Formula; Case; Theory; Remark; Formation energy from 0.812 MgO (rock salt) + 0.188 BeO (wurtzite) [meV per formula unit]
rocksalt MgO with 3 Mg replaced by Be in a supercell of 16 formula units; lowest-energy config. found, stress σ = 0; DFT (LDA); not checked against measurements; 234.5